Simulation summary

formula  system  theory  remark  result
amorphous Si3N4 with 4.3 NH2 and 4.3 NH per nm²  etch step (*N)3Si(NH2) + HCl(g) → (*N)3SiCl + NH3(g) (HCl replacing NH2), at the Si that starts bonded to N at 1.73, N at 1.73, N at 1.79 and N at 1.79 Å, whose 1.73 Å bond breaks, 1.16 nm² cell  HSE06-D3(BJ)//r2SCAN+rVV10  r2SCAN+rVV10 missed its lab check on barriers; a higher saddle may lie on the way; its edge-sharing tetrahedra may be unusually reactive; one patch of a glass that a learned potential made; one site of one small amorphous model; the saddle covers only a later part of the step; the saddle covers only part of the step; the surface is metastable, as it has a lower form  reverse barrier (from the adsorbed products) 0.88 eV
oxygen vacancy (V_O) in the vicinity of the Si₄O₅N₂/Si(001) interface  1.3 Å into the Si from interface 2, total charge +1, reaction: Si-H-Si → Si-Si + H on a nearby anion  HSE06 hybrid DFT  one path at one site in one model; the products have a lower arrangement; not checked against measurements  reverse barrier 0.84 eV; reaction energy (final less initial state) 0.56 eV
Al(111) surface, no adsorbates or surface termination groups  reaction WF6 → WF5* + F* (dissociative adsorption), 1.10 nm² cell  rev-vdW-DF2//r2SCAN+rVV10  r2SCAN+rVV10 missed its lab check on barriers; a higher saddle may lie on the way; the saddle covers only a later part of the step; the saddle covers only part of the step  reverse barrier 0.20 eV
amorphous Al₂O₃ (bare surface)  etch step *AlF2 + HF(g) → *AlF2-F + H (on 1 O), where F is shared with Al (HF splitting its H-F bond; once the site has reacted with 2 HF), at a site with one Al that starts bonded to F at 1.67, F at 1.75, O at 1.87, O at 1.89 and O at 1.94 Å, 1.11 nm² cell  RPBE//r2SCAN+rVV10  not checked against measurements; a barrierless path may exist; a higher saddle may lie on the way; one patch of a glass that a learned potential made; other bonds change too; the molecule first splits at other atoms; the product isn't quite the equation's; the saddle covers only a later part of the step; the saddle covers only part of the step  reverse barrier (from an intermediate) 0.41 eV
clean InN(0001)-2×2 with In adatoms  reaction B(C2H5)3(g) → B(C2H5)2* + C2H5* (dissociative adsorption; B(C2H5)2 goes to the In adatom and C2H5 to the In rest atom) at an adatom and the nearest rest atom (bare In and bare In), 1.30 nm² cell  RPBE//r2SCAN+rVV10  r2SCAN+rVV10 missed its lab check on barriers; the path was followed in a higher electronic state  reverse barrier 0.59 eV
amorphous SiO2 with 4.1 OH per nm²  etch step (*O)2Si(OH)2 + HF(g) + NH3(g) → (*O)SiF(OH)2 + *OH + NH3(g) (HF breaking the Si-O back bond, with NH3 as the proton's relay), at a site where one Si atom starts bonded to O at 1.60, O at 1.63, O at 1.64, O at 1.64 Å, 1.45 nm² cell  RPBE//r2SCAN+rVV10  r2SCAN+rVV10 missed its lab check on barriers; a higher saddle may lie on the way; one patch of a glass that a learned potential made; one site of one small amorphous model; the saddle covers only a later part of the step; the saddle covers only part of the step; the surface is metastable, as it has a lower form  reverse barrier (from the adsorbed products) 0.24 eV
AlN(101̄0) passivated with a single OH on every outermost Al and a single H on every outermost N  etch step *Al + *NH2 + HCl(g) → *Al-Cl + NH3(g) (HCl turning NH2 into NH3; once the site has reacted with 1 HCl), 0.93 nm² cell  rev-vdW-DF2//r2SCAN+rVV10  not checked against measurements; a barrierless path may exist; includes the relief of any strain from the step before; other bonds change too; the path doesn't form the gaseous product; the surface is metastable, as it has a lower form  reverse barrier (from the adsorbed products) 2.67 eV
clean hexagonal La₂O₃(0001)  etch step *OH + *OH → *O + H2O(g) (H2O forming from OH and a neighbouring OH; once the site has reacted with 2 HF), 1.20 nm² cell  HSE06-D3(BJ)//r2SCAN+rVV10  not checked against measurements; a higher saddle may lie on the way; other bonds change too; the initial surface may have a lower form; the saddle covers only a later part of the step; the saddle covers only part of the step  reverse barrier (from the adsorbed products) 0.26 eV
regular germanium-germanium bond near the interface of GeO₂ with (001) germanium (structural model 2)  0.0 Å into the Ge from interface 1, total charge 0, reaction: Ge-Ge + HF → Ge-F + H-Ge  r2SCAN meta-GGA  one path at one site in one model; may include a change elsewhere in the stack; the products have a lower arrangement; not checked against measurements  reverse barrier 1.15 eV; reaction energy (final less initial state) 0.68 eV
near-interfacial V_O center in the SiO₂ (amorphous)/β-Ga₂O₃(2̄01) stack  0.4 Å into the amorphous SiO2 from interface 1, total charge +1, reaction: H in the O vacancy → the vacancy + H on a nearby anion  HISS  one path at one site in one model; an end point may not be fully relaxed; the climb out of an intermediate well exceeds this barrier; more than one step, with one saddle converged; the products have a lower arrangement; not checked against measurements  reverse barrier 0.31 eV
otherwise clean GaN(101̄0) surface  reaction SiH4(g) + NH2* → NH(SiH3)* + H2(g) (exchange with a surface group; the molecule's Si atom gives one of its own H atoms to the leaving group, and takes the surface's) at a surface Ga atom, a neighbouring N bears H, 1.32 nm² cell  ωB97M-V//r2SCAN+rVV10  not checked against measurements; a higher saddle may lie on the way; other bonds change too; the reference surface relaxed to a lower form; the saddle covers only a later part of the step; the saddle covers only part of the step; the surface rearranged as it relaxed  reverse barrier (from the adsorbed products) 2.28 eV
bare Ru(0001)  reaction TiCl4 → TiCl3* + Cl* (dissociative adsorption), 1.01 nm² cell  r2SCAN+rVV10  this method missed its lab check on barriers; a higher saddle may lie on the way; other bonds change too; the saddle covers only a later part of the step; the saddle covers only part of the step  reverse barrier 0.16 eV
fluorinated bixbyite In₂O₃(111), F areal density 3.4 × 10¹⁴ cm⁻²  ligand transfer F* + Al(CH3)3 → CH3* + AlF(CH3)2, which hands CH3 to a top In atom (originally bonded to 3 O and 3 F; already with 2 CH3 in place of as many F; already 2.7 Å from its original site), 1.78 nm² cell  r2SCAN+rVV10  this method missed its lab check on barriers; a higher saddle may lie on the way; other bonds change too  reverse barrier (from the adsorbed products) 2.37 eV
a Si dangling bond (backed by three O) near the interface of SiO2 on Si(001)  3.1 Å into the amorphous SiO2 from interface 1, total charge 0, reaction: Si• + NH3 → Si-NH2 + H  RPBE  one path at one site in one model; the bonds that change differ from those named; the products have a lower arrangement; not checked against measurements  reverse barrier 0.12 eV
Co(0001) surface, no adsorbates or surface termination groups  reaction WF6 → WF5* + F* (dissociative adsorption), 0.84 nm² cell  rev-vdW-DF2//r2SCAN+rVV10  r2SCAN+rVV10 missed its lab check on barriers; a higher saddle may lie on the way; the saddle covers only a later part of the step; the saddle covers only part of the step  reverse barrier 0.20 eV
O vacancy in the near-interface region of amorphous HfO₂ on a single WSe₂ layer  6.3 Å into the amorphous HfO2 from interface 1, total charge 0, reaction: among the atoms of the O vacancy + H2, a step that breaks Hf-O, Hf-O, Hf-O and Hf-H and forms Hf-H and Hf-O  HISS  one path at one site in one model; a more direct path may be much lower; not checked against measurements  reverse barrier 0.33 eV